Crystal  Symmetry  System  Method  Bulk modulus [GPa]  expt.
tetragonal HgCu2Br4  I-42m  -  DFT-r2SCAN  20  -
orthorhombic NbZr2SiO8  Cmmm  -  SevenNet-l3i5 (machine-learned potential)  211  -
orthorhombic Mo3NbC2N2  Pmm2  -  PET-MAD-S 1.6 (machine-learned potential)  270  -
KMgSb  P4/nmm  -  PET-OMat-S (machine-learned potential)  22  -
simple cubic elemental antimony  -  -  PET-OMAD-S (machine-learned potential)  62  Sb (R-3m): bulk modulus 38.3 GPa (298 K)
trigonal Ti3Sr2BaO9  P-3m1  -  SevenNet-0 (machine-learned potential)  164  -
rock salt aluminium nitride  -  -  DFT-r2SCAN  278  bulk modulus 221 GPa (rock-salt, high-pressure phase, zero-pressure value, energy-dispersive XRD)
rhombohedral Ti2MnCdO6  R-3  ordered, space group R-3, 100% unlike pairs  SevenNet-l3i5 (machine-learned potential)  149  -
rhombohedral Zr2BiNaO6  R3  -  MACE-MPA-0 (machine-learned potential)  111  -
rhombohedral TiMg2SiO6  R-3  ordered, space group R-3, 100% unlike pairs  rigid-ion Morse (force field)  181  -
monoclinic ScIn5N6  Cm  -  PET-OMAD-S (machine-learned potential)  132  -
cristobalite-type AlPO4  I-4  -  DFT-r2SCAN  21  AlPO4 (berlinite, P3121): bulk modulus 29.3 GPa (single crystal, 298 K, adiabatic)